Formula, Case, Theory, Remark, Momentum-transfer cross section (at 100 eV) [Å²], Momentum-transfer cross section (at 300 eV) [Å²], Momentum-transfer cross section (at 1000 eV) [Å²]
isolated neutral Ag–Sb atom pair, "vs. E_cm, classical scattering on the repulsive part of V(r), lowest state found", scalar-relativistic MP2, not checked against measurements, 5.37, 3.54, 1.99